Simulation summary

formula  system  functional  remark  result
non-crystalline In-Zn oxide of metal composition In:Zn = 5:1  O atom (bonded to 3 In and 1 Zn; 2.91 Å from the defect) at interstitial H (charge -1; as H on metal; nearest metals In at 1.8 Å, In at 2.1 Å, In at 2.8 Å, In at 3.1 Å and In at 3.2 Å)  HSE06 on r2SCAN geometries  such values missed their lab check; a learned potential made the glass; usually not the lowest form at this charge  ¹⁷O QCC (C_Q) 3.05 MHz
non-crystalline In-Ga oxide of metal composition In:Ga = 2:1  O atom (bonded to 2 In and 2 Ga; 2.51 Å from the defect) at interstitial H (charge -1; as H on metal; nearest metals In at 1.9 Å, In at 2.0 Å, In at 2.3 Å, Ga at 3.2 Å and In at 3.3 Å)  r2SCAN  such values missed their lab check; a learned potential made the glass; usually not the lowest form at this charge  ¹⁷O QCC (C_Q) -1.80 MHz; asymmetry parameter η of the electric field gradient tensor 0.76
amorphous indium gallium zinc oxide with an atomic ratio of In:Ga:Zn = 5:1:6  O atom (bonded to 1 Ga and 3 Zn; 2.48 Å from the defect) at interstitial H (charge -1; as H on metal; nearest metals Zn at 1.6 Å, Zn at 1.9 Å, In at 2.0 Å, Zn at 2.2 Å and In at 3.4 Å)  HSE06 on r2SCAN geometries  such values missed their lab check; a learned potential made the glass; usually not the lowest form at this charge; the sign means little, as η is near 1  ¹⁷O QCC (C_Q) 2.62 MHz
amorphous indium gallium zinc oxide with an atomic ratio of In:Ga:Zn = 2:3:1  O atom (bonded to 1 In and 2 Ga; to 3 Ga without the defect; 1.45 Å from the defect) at an O vacancy (charge +2; the missing O was bonded to 1 In and 2 Ga; nearest metals In at 1.9 Å, Ga at 2.5 Å, Ga at 2.6 Å, Ga at 3.0 Å and Ga at 3.3 Å)  r2SCAN  such values missed their lab check; a learned potential made the glass  ¹⁷O QCC (C_Q) 4.96 MHz; asymmetry parameter η of the electric field gradient tensor 0.50
non-crystalline Ga-Zn oxide of metal composition Ga:Zn = 2:1  O atom (bonded to 2 Ga and 1 Zn; 3.65 Å from the defect) at interstitial H (charge -1; as H on metal; nearest metals Ga at 1.6 Å, Zn at 1.9 Å, Ga at 3.0 Å, Ga at 3.3 Å and Ga at 3.6 Å)  r2SCAN  such values missed their lab check; a learned potential made the glass; usually not the lowest form at this charge; includes a lasting rearrangement of the glass; the sign means little, as η is near 1  ¹⁷O QCC (C_Q) 4.51 MHz; asymmetry parameter η of the electric field gradient tensor 0.98
non-crystalline In-Ga oxide of metal composition In:Ga = 1:2  O atom (bonded to 2 Ga; to 1 In and 2 Ga without the defect; 3.69 Å from the defect) at an O vacancy holding one H (charge +1; as H on metal; the missing O was bonded to 2 In and 1 Ga; nearest metals Ga at 1.9 Å, In at 2.7 Å, Ga at 3.0 Å, Ga at 3.2 Å and In at 3.2 Å)  LAK on r2SCAN geometries  such values missed their lab check; a learned potential made the glass  ¹⁷O QCC (C_Q) 3.92 MHz
non-crystalline In-Zn oxide of metal composition In:Zn = 2:1  O atom (bonded to 3 In and 1 Zn; 3.01 Å from the defect) at an O vacancy (charge +2; the missing O was bonded to 3 In and 1 Zn; nearest metals Zn at 2.0 Å, In at 2.4 Å, In at 2.5 Å, In at 2.6 Å and In at 3.3 Å)  HSE06 on r2SCAN geometries  such values missed their lab check; a learned potential made the glass  ¹⁷O QCC (C_Q) -3.59 MHz
non-crystalline In-Ga oxide of metal composition In:Ga = 1:1  O atom (bonded to 1 In and 2 Ga; 2.65 Å from the defect) at an O vacancy holding one H (charge +1; as H on metal; the missing O was bonded to 1 In and 2 Ga; nearest metals Ga at 1.9 Å, Ga at 1.9 Å, In at 2.4 Å, In at 3.4 Å and Ga at 3.5 Å)  LAK on r2SCAN geometries  such values missed their lab check; a learned potential made the glass  ¹⁷O QCC (C_Q) 5.23 MHz
amorphous indium gallium zinc oxide with an atomic ratio of In:Ga:Zn = 3:1:1  O atom (bonded to 4 In; 3.84 Å from the defect) at an O vacancy (charge 0; the missing O was bonded to 2 In and 2 Zn; nearest metals In at 1.6 Å, In at 1.8 Å, Zn at 2.3 Å, Zn at 2.5 Å and Zn at 3.2 Å)  LAK on r2SCAN geometries  such values missed their lab check; a learned potential made the glass; includes a lasting rearrangement of the glass  ¹⁷O QCC (C_Q) 4.11 MHz
amorphous In-Ga-Zn oxide (In:Ga:Zn = 1:3:2)  O atom (bonded to 1 In and 3 Zn; to 1 In and 2 Zn without the defect; 3.78 Å from the defect) at an O vacancy holding one H (charge -1; as H on metal; the missing O was bonded to 2 Ga and 1 Zn; nearest metals Ga at 1.5 Å, Ga at 1.7 Å, Zn at 2.3 Å, Ga at 3.2 Å and Ga at 3.3 Å)  r2SCAN  such values missed their lab check; a learned potential made the glass; metals trap two of the electrons, and in HSE06 such forms are almost never as stable as charge +1  ¹⁷O QCC (C_Q) -2.70 MHz; asymmetry parameter η of the electric field gradient tensor 0.56
amorphous In-Ga-Zn oxide (In:Ga:Zn = 5:1:3)  O atom (bonded to 2 In and 1 Ga; 2.99 Å from the defect) at an O vacancy holding one H (charge -1; as H on metal; the missing O was bonded to 4 In; nearest metals In at 1.8 Å, In at 1.9 Å, In at 2.1 Å, In at 2.8 Å and Ga at 3.7 Å)  LAK on r2SCAN geometries  such values missed their lab check; a learned potential made the glass; it may ionize in a larger cell; metals trap two of the electrons, and in HSE06 such forms are almost never as stable as charge +1  ¹⁷O QCC (C_Q) 4.53 MHz
amorphous In-Zn oxide (In:Zn = 1:5)  O atom (bonded to 4 Zn at 1.96 to 2.12 Å), defect-free, quenched sample 6  r2SCAN  such values missed their lab check; a learned potential made the glass  ¹⁷O QCC (C_Q) 3.69 MHz; asymmetry parameter η of the electric field gradient tensor 0.30
amorphous indium gallium zinc oxide with an atomic ratio of In:Ga:Zn = 1:4:1  O atom (bonded to 3 Ga at 1.82 to 1.97 Å), defect-free, quenched sample 6  r2SCAN  such values missed their lab check; a learned potential made the glass  ¹⁷O QCC (C_Q) 5.43 MHz; asymmetry parameter η of the electric field gradient tensor 0.33
amorphous indium gallium zinc oxide with an atomic ratio of In:Ga:Zn = 2:1:3  O atom (bonded to 1 Ga and 3 Zn; 3.24 Å from the defect) at an O vacancy holding one H (charge -1; as H on metal; the missing O was bonded to 3 In; nearest metals In at 2.1 Å, In at 2.6 Å, In at 2.6 Å, Ga at 2.6 Å and Ga at 3.1 Å)  HSE06 on r2SCAN geometries  such values missed their lab check; a learned potential made the glass; the structure isn't a minimum in HSE06; it may ionize in a larger cell; metals trap two of the electrons, and in HSE06 such forms are almost never as stable as charge +1  ¹⁷O QCC (C_Q) -1.30 MHz
amorphous indium gallium zinc oxide with an atomic ratio of In:Ga:Zn = 3:2:1  O atom (bonded to 2 In, 1 Ga and 1 Zn at 1.89 to 2.49 Å), defect-free, quenched sample 3  r2SCAN  such values missed their lab check; a learned potential made the glass; the sign means little, as η is near 1  ¹⁷O QCC (C_Q) 2.38 MHz; asymmetry parameter η of the electric field gradient tensor 0.97
amorphous Ga-Zn oxide (Ga:Zn = 1:1)  O atom (bonded to 1 Ga and 3 Zn; 3.59 Å from the defect) at an O vacancy (charge 0; the missing O was bonded to 2 Ga and 1 Zn; nearest metals Ga at 1.7 Å, Zn at 1.9 Å, Ga at 2.9 Å, Ga at 3.0 Å and Ga at 3.6 Å)  HSE06 on r2SCAN geometries  such values missed their lab check; a learned potential made the glass; includes a lasting rearrangement of the glass  ¹⁷O QCC (C_Q) -3.82 MHz
non-crystalline Ga-Zn oxide of metal composition Ga:Zn = 1:5  O atom (bonded to 4 Zn; to 5 Zn without the defect; 2.85 Å from the defect) at an O vacancy with one H 2.6 Å away (charge -1; as H on metal; the missing O was bonded to 1 Ga and 2 Zn; the metals nearest to the vacant site are Zn at 1.4 Å, Zn at 1.5 Å, Zn at 1.8 Å, Ga at 2.5 Å and Zn at 2.9 Å)  r2SCAN  such values missed their lab check; a learned potential made the glass; it may ionize in a larger cell; metals trap two of the electrons, and in HSE06 such forms are almost never as stable as charge +1; the sign means little, as η is near 1  ¹⁷O QCC (C_Q) -2.19 MHz; asymmetry parameter η of the electric field gradient tensor 0.99
amorphous In-Ga oxide (In:Ga = 1:5)  O atom (bonded to 4 Ga; 3.15 Å from the defect) at an O vacancy (charge +2; the missing O was bonded to 3 Ga; nearest metals Ga at 1.8 Å, Ga at 2.0 Å, Ga at 2.3 Å, Ga at 2.5 Å and Ga at 3.2 Å)  r2SCAN  such values missed their lab check; a learned potential made the glass; includes a lasting rearrangement of the glass  ¹⁷O QCC (C_Q) -3.29 MHz; asymmetry parameter η of the electric field gradient tensor 0.26
amorphous indium gallium zinc oxide with an atomic ratio of In:Ga:Zn = 1:3:6  O atom (bonded to 1 Ga and 2 Zn at 1.85 to 2.03 Å), defect-free, quenched sample 8  r2SCAN  such values missed their lab check; a learned potential made the glass  ¹⁷O QCC (C_Q) 5.63 MHz; asymmetry parameter η of the electric field gradient tensor 0.40
amorphous indium gallium zinc oxide with an atomic ratio of In:Ga:Zn = 2:1:2  O atom (bonded to 4 Zn; 3.68 Å from the defect) at an O vacancy holding two H (charge +2; as one H on metal and a hydroxyl; the missing O was bonded to 3 In and 1 Zn; nearest metals Zn at 1.9 Å, In at 2.1 Å, In at 2.2 Å, Ga at 3.7 Å and In at 3.8 Å)  r2SCAN  such values missed their lab check; a learned potential made the glass  ¹⁷O QCC (C_Q) -1.59 MHz; asymmetry parameter η of the electric field gradient tensor 0.78
amorphous-phase Ga$_{2}$O$_{3}$  O atom (bonded to 3 Ga; 3.43 Å from the defect) at an O vacancy (charge 0; the missing O was bonded to 3 Ga; nearest metals Ga at 2.1 Å, Ga at 2.1 Å, Ga at 2.3 Å, Ga at 3.0 Å and Ga at 3.2 Å)  LAK on r2SCAN geometries  such values missed their lab check; a learned potential made the glass  ¹⁷O QCC (C_Q) 6.01 MHz
non-crystalline Ga-Zn oxide of metal composition Ga:Zn = 5:1  O atom (neighbours Ga at 1.83 Å (which has 4 O), Ga at 1.87 Å (4 O), Zn at 2.04 Å (5 O); 2.43 Å from the defect) at interstitial H (charge -1; as H on metal; nearest metals Ga at 1.5 Å, Zn at 2.2 Å, Ga at 2.7 Å, Ga at 3.0 Å and Ga at 3.3 Å)  r2SCAN  such values missed their lab check; a learned potential made the glass; usually not the lowest form at this charge; includes a lasting rearrangement of the glass; the sign means little, as η is near 1  ¹⁷O QCC (C_Q) 5.74 MHz; asymmetry parameter η of the electric field gradient tensor 0.88
amorphous In-Ga-Zn oxide (In:Ga:Zn = 1:1:2)  O atom (bonded to 1 Ga and 3 Zn; 3.30 Å from the defect) at an O vacancy with one H 3.7 Å away (charge -1; as H on metal; the missing O was bonded to 2 Ga and 1 Zn; the metals nearest to the vacant site are Zn at 1.4 Å, In at 1.9 Å, Zn at 2.3 Å, Ga at 3.0 Å and Zn at 3.3 Å)  HSE06 on r2SCAN geometries  such values missed their lab check; a learned potential made the glass; metals trap two of the electrons, and in HSE06 such forms are almost never as stable as charge +1; the sign means little, as η is near 1  ¹⁷O QCC (C_Q) -2.95 MHz
non-crystalline In-Zn oxide of metal composition In:Zn = 1:1  O atom (bonded to 2 In and 1 Zn; 3.00 Å from the defect) at an O vacancy holding one H (charge +1; as H on metal; the missing O was bonded to 1 In and 3 Zn; nearest metals In at 1.8 Å, Zn at 2.1 Å, Zn at 2.3 Å, Zn at 3.1 Å and Zn at 3.3 Å)  LAK on r2SCAN geometries  such values missed their lab check; a learned potential made the glass; includes a lasting rearrangement of the glass  ¹⁷O QCC (C_Q) 4.83 MHz